First-principles data

r²SCAN run on O vacancy near the interface of SiO2 on the polar faces of GaN, 1.1 Å into the amorphous SiO2 from interface 2, the N face, (000-1), of GaN against SiO2, total charge 0, reaction: Si-Si + a free H atom → Si• + H-Si, or a bridge of H (remark: one path at one site in one model; only H's modes are counted, with one too many at the saddle; not checked against measurements) finished: zero-point correction to the forward barrier (with hydrogen) = 0.131 eV, zero-point correction to the forward barrier (with deuterium) = 0.093 eV, zero-point correction to the reverse barrier (with hydrogen) = -0.099 eV, zero-point correction to the reverse barrier (with deuterium) = -0.070 eV, zero-point correction to the reaction energy (with hydrogen) = 0.231 eV, zero-point correction to the reaction energy (with deuterium) = 0.163 eV
r²SCAN run on an O vacancy near the interface of amorphous La2O3 on amorphous HfO2, 5.4 Å into the amorphous HfO2 from interface 1, total charge +1, reaction: H in the O vacancy → the vacancy + H on a nearby anion (remark: one path at one site in one model; a higher saddle may be missing; only H's modes are counted; not checked against measurements) finished: zero-point correction to the forward barrier (with hydrogen) = 0.040 eV, zero-point correction to the forward barrier (with deuterium) = 0.029 eV, zero-point correction to the reverse barrier (with hydrogen) = -0.042 eV, zero-point correction to the reverse barrier (with deuterium) = -0.029 eV, zero-point correction to the reaction energy (with hydrogen) = 0.082 eV, zero-point correction to the reaction energy (with deuterium) = 0.058 eV
r²SCAN run on an O vacancy near the interface of Al2O3 on In0.5Ga0.5As(110), 1.1 Å into the amorphous Al2O3 from interface 1, the upper (110) face of In0.5Ga0.5As against Al2O3, total charge +1, reaction: H in the O vacancy → the vacancy + H on a nearby anion (remark: one path at one site in one model; the reactants have a lower arrangement; only H's modes are counted, with one too many at the saddle; not checked against measurements) finished: zero-point correction to the forward barrier (with hydrogen) = -0.068 eV, zero-point correction to the forward barrier (with deuterium) = -0.048 eV, zero-point correction to the reverse barrier (with hydrogen) = -0.149 eV, zero-point correction to the reverse barrier (with deuterium) = -0.106 eV, zero-point correction to the reaction energy (with hydrogen) = 0.081 eV, zero-point correction to the reaction energy (with deuterium) = 0.057 eV
r²SCAN run on oxygen vacancy near the a-Al2O3/a-SiO2 interface, 1.2 Å into the amorphous Al2O3 from interface 2, total charge 0, reaction: the O vacancy + H2 → 2 H on its cations (remark: one path at one site in one model; the H2 is bound to the site; only H's modes are counted; not checked against measurements) finished: zero-point correction to the forward barrier (with hydrogen) = -0.046 eV, zero-point correction to the forward barrier (with deuterium) = -0.032 eV, zero-point correction to the reverse barrier (with hydrogen) = -0.090 eV, zero-point correction to the reverse barrier (with deuterium) = -0.063 eV, zero-point correction to the reaction energy (with hydrogen) = 0.044 eV, zero-point correction to the reaction energy (with deuterium) = 0.031 eV
r²SCAN run on O vacancy near the interface of HfO2/SiO2 on Si(110), 0.5 Å into the amorphous SiO2 from interface 1, the upper (110) face of Si against SiO2, total charge 0, reaction: Si-Si + H2O → Si-OH + H-Si (remark: one path at one site in one model; more than one step, with one saddle converged; only H's modes are counted; not checked against measurements) finished: zero-point correction to the forward barrier (with hydrogen) = -0.186 eV, zero-point correction to the forward barrier (with deuterium) = -0.131 eV, zero-point correction to the reverse barrier (with hydrogen) = -0.086 eV, zero-point correction to the reverse barrier (with deuterium) = -0.061 eV, zero-point correction to the reaction energy (with hydrogen) = -0.099 eV, zero-point correction to the reaction energy (with deuterium) = -0.070 eV
r²SCAN run on oxygen vacancy near the a-Hf0.5Zr0.5O2/a-SiO2 interface, 1.9 Å into the amorphous SiO2 from interface 1, total charge 0, reaction: Si-Si + H2 → Si-H + H-Si (remark: one path at one site in one model; may include a change elsewhere in the stack; only H's modes are counted; not checked against measurements) finished: zero-point correction to the forward barrier (with hydrogen) = 0.023 eV, zero-point correction to the forward barrier (with deuterium) = 0.016 eV, zero-point correction to the reverse barrier (with hydrogen) = -0.125 eV, zero-point correction to the reverse barrier (with deuterium) = -0.088 eV, zero-point correction to the reaction energy (with hydrogen) = 0.148 eV, zero-point correction to the reaction energy (with deuterium) = 0.105 eV
r²SCAN run on oxygen vacancy near the interface of germanium (001) with SiO2, 0.5 Å into the amorphous SiO2 from interface 1, total charge +1, reaction: Si-H-Ge → Si-Ge + H on a nearby anion (remark: one path at one site in one model; the products have a lower arrangement; only H's modes are counted; not checked against measurements) finished: zero-point correction to the forward barrier (with hydrogen) = -0.048 eV, zero-point correction to the forward barrier (with deuterium) = -0.034 eV, zero-point correction to the reverse barrier (with hydrogen) = -0.156 eV, zero-point correction to the reverse barrier (with deuterium) = -0.110 eV, zero-point correction to the reaction energy (with hydrogen) = 0.108 eV, zero-point correction to the reaction energy (with deuterium) = 0.076 eV
r²SCAN run on a regular Si-O bond near the interface of amorphous Y2O3 on amorphous SiO2, 0.7 Å into the amorphous SiO2 from interface 1, total charge 0, reaction: Si-O + H2 → Si-H + H-O (remark: one path at one site in one model; may include a change elsewhere in the stack; only H's modes are counted; not checked against measurements) finished: zero-point correction to the forward barrier (with hydrogen) = 0.020 eV, zero-point correction to the forward barrier (with deuterium) = 0.014 eV, zero-point correction to the reverse barrier (with hydrogen) = -0.133 eV, zero-point correction to the reverse barrier (with deuterium) = -0.094 eV, zero-point correction to the reaction energy (with hydrogen) = 0.153 eV, zero-point correction to the reaction energy (with deuterium) = 0.108 eV
r²SCAN run on an O vacancy near the interface of Al2O3 on In-terminated InP(001), 0.1 Å into the amorphous Al2O3 from interface 1, the upper cation-terminated (001) face of InP against Al2O3, total charge 0, reaction: the O vacancy + H2 → 2 H on its cations (remark: one path at one site in one model; the products have a lower arrangement; only H's modes are counted; not checked against measurements) finished: zero-point correction to the forward barrier (with hydrogen) = -0.097 eV, zero-point correction to the forward barrier (with deuterium) = -0.069 eV, zero-point correction to the reverse barrier (with hydrogen) = -0.061 eV, zero-point correction to the reverse barrier (with deuterium) = -0.043 eV, zero-point correction to the reaction energy (with hydrogen) = -0.036 eV, zero-point correction to the reaction energy (with deuterium) = -0.025 eV
r²SCAN run on Si(001)/SiO2 interface, model 2, Si dangling bond (backed by three Si, a centre of the Pb family) near the interface, 1.1 Å into the Si from interface 1, total charge +1, reaction: Si-H → bare Si + H in a nearby bond (remark: one path at one site in one model; only H's modes are counted; the same calculation in HSE06 missed its lab check) finished: zero-point correction to the forward barrier (with hydrogen) = -0.065 eV, zero-point correction to the forward barrier (with deuterium) = -0.046 eV, zero-point correction to the reverse barrier (with hydrogen) = -0.053 eV, zero-point correction to the reverse barrier (with deuterium) = -0.037 eV, zero-point correction to the reaction energy (with hydrogen) = -0.012 eV, zero-point correction to the reaction energy (with deuterium) = -0.009 eV
r²SCAN run on undercoordinated In with one dangling bond, two bonds to As and one to O near the interface of Al2O3-capped, In-terminated InAs(001), 0.7 Å into the InAs from interface 2, the lower cation-terminated (001) face of InAs against Al2O3, total charge 0, reaction: In• + NH3 → In-NH2 + H (remark: one path at one site in one model; the released atom ends up bonded, not free; more than one step, with one saddle converged; a carrier stays in the bands, so the reacting atoms have another charge; only H's modes are counted, with one too many at the saddle; not checked against measurements) finished: zero-point correction to the forward barrier (with hydrogen) = -0.154 eV, zero-point correction to the forward barrier (with deuterium) = -0.109 eV, zero-point correction to the reverse barrier (with hydrogen) = -0.009 eV, zero-point correction to the reverse barrier (with deuterium) = -0.007 eV, zero-point correction to the reaction energy (with hydrogen) = -0.144 eV, zero-point correction to the reaction energy (with deuterium) = -0.102 eV
rev-vdW-DF2 run on SiBrCH3* → CH3* + SiBr* on Mo(110) finished: zero-point correction to the forward barrier = -0.04 eV